Calculated properties

Formula & Functional & Remark & Electron barrier from the first layer into the second [eV] \\
\hline
YScO$_3$/Sr$_{0.5}$Pb$_{0.5}$Zr$_{0.25}$Hf$_{0.75}$O$_3$, strained to PrScO$_3$ (001) & a dielectric-dependent hybrid + spin-orbit coupling & this method failed a lab check: barrier for electrons & -1.403 \\
InAlP (In fraction 0.375)/Ge, strained to MgS (110) & HSE06 + spin-orbit coupling & this method failed a lab check: barrier for electrons & -0.088 \\